Task: estimate the transition-state theory on HSE06-D3(BJ)//r2SCAN+rVV10 result for the reaction O-[C3H9Si]* + HfCpCl3 → O-Hf(C5H5)Cl2* + [C3H9Si]Cl (HfCpCl3 = trichloro(cyclopentadienyl)hafnium) at a full inhibitor layer of (dimethylamino)trimethylsilane (bound by SiMe3(NMe2) + H* → SiC3H9* + C2H7N; 2.8 per nm²), less one molecule per cell, on amorphous SiO2 with 4.1 OH per nm² (1.45 nm² cell, gas at 10 Pa) (remark: not checked against measurements; one patch of a glass that a learned potential made; the slab has a lower form; with estimated vibrations).
Answer: log₁₀ of the net reaction rate per surface site (s⁻¹) at 150 °C, side reactions ignored -16.7, log₁₀ of the net reaction rate per surface site (s⁻¹) at 250 °C, side reactions ignored -13.9 and log₁₀ of the net reaction rate per surface site (s⁻¹) at 350 °C, side reactions ignored -11.9

Q: What does transition-state theory on ωB97M-V//r2SCAN+rVV10 give for the reaction O-H* + Ru(C6H6)(chd) → O-Ru(chd)(C6H6·H)* (Ru(C6H6)(chd) = (benzene)(1,3-cyclohexadiene)ruthenium) on amorphous Al2O3 film surface with an areal OH density of 7.2/nm² (surface cell area 1.11 nm², p = 10 Pa) (remark: r2SCAN+rVV10 missed its lab check on sticking probabilities; a lower path may exist; includes a surface proton's move; one patch of a glass that a learned potential made; the product can fall back, so it assumes a further step that takes 1 s; the slab has a lower form; with estimated vibrations)?
A: The log₁₀ of the net reaction rate per surface site (s⁻¹) at 150 °C, side reactions ignored is -19.3, the log₁₀ of the net reaction rate per surface site (s⁻¹) at 250 °C, side reactions ignored is -16.3, the log₁₀ of the net reaction rate per surface site (s⁻¹) at 350 °C, side reactions ignored is -15.7 and the log₁₀ of the net reaction rate per surface site (s⁻¹) at 450 °C, side reactions ignored is -15.7.